First-principles data

With r²SCAN, we obtain for orthorhombic Ir1 Os1 Y1 in Imma, #74 a mass density of 14.57 g/cc, an energy relative to the most stable decomposition products of 22 meV/atom, an E_coh of 7.04 eV/atom and a Fermi-level density of states of 0.85 per eV per atom.
Calculations on hexagonal In1 Pd1 in P6/mmm, #191 with r²SCAN yield a bulk modulus of 110 GPa.
Calculations on monoclinic Au4 Os1 Pd11 Sn16 in C2/m, #12 with r²SCAN yield a formation energy per atom of -0.35 eV/atom.
Calculations on CaAl2Si2-type BaCd₂As₂ with r2SCAN+rVV10 yield a formation energy per atom of -0.80 eV/atom.
With r²SCAN, we obtain for Sc4TaN5 in Immm a mass density of 6.47 g/cc, an energy relative to the most stable decomposition products of 37 meV/atom, an E_coh of 6.83 eV/atom and a Fermi-level density of states of 0.17 per eV per atom.
Calculations on EuPb2Bi in P4/mmm with r2SCAN+rVV10 yield an elongation of the equilibrium crystal shape of 1, a Wulff shape flatness of 1.09, a Wulff-averaged surface energy of 0.63 J/m2, a formation energy at a particle size of 5 nm of -0.380 eV/atom and a sphericity of the Wulff shape of 0.94.
With derived from HSE06, and from the study of self-trapping (r2SCAN, with the carrier's self-interaction removed), with any spin-orbit correction, we obtain for triclinic Bi16 Ge2 O49 Si10 in P1, #1 a computed band gap (including any spin-orbit correction) minus the self-trapped hole level depth of 1.44 eV.
With HSE06, we obtain for orthorhombic Ga1 O5 Si1 V1 in Pnma, #62 a formation energy per atom of -2.58 eV/atom.
Calculations on the (101̄0) face of rhombohedral Au1 Bi2 Pd3 Sb6 in R3̄, #148 with r²SCAN yield a γ_surf of 0.68 J/m2.
Calculations on the (211) surface of ScB4 in P4/mbm with r²SCAN yield a γ_surf of 1.91 J/m2.
With r²SCAN, we obtain for HgBe7Te8 in P1 a V/N of 24.0 Å3/atom.
Calculations on the (0001) face of rhombohedral Nb2 Pd1 S4 in R3̄m, #166 with r2SCAN+rVV10 yield an electron work function of 5.97 eV.
With r²SCAN, we obtain for TaBO4 in I41/amd a hole self-trapping energy of 0.10 eV and a hole polaron level depth (ε_pol − E_VBM) of 0.91 eV.
Calculations on rhombohedral Al15 As31 Ga16 Si2 in R3m, #160 with r2SCANh yield a computed energy band gap of 1.33 eV.
With G0W0 with spin-orbit coupling, we obtain for RbBiO2 in C2/c a computed energy band gap of 3.74 eV.
With the study of a defect (r2SCAN, against HSE06's band edges), we obtain for a H vacancy (VH) in tetragonal Ba4 Ca4 F19 H5 Sr4 in P4̄2m, #111 an E_f(defect) at EF = (EV + EC)/2 for the most favorable chemical potentials of -0.85 eV.